Computed values

r²SCAN predicts that ScPt2Cd [P4/mmm] (at 10 GPa) has a volume strain εV of -5.476 %.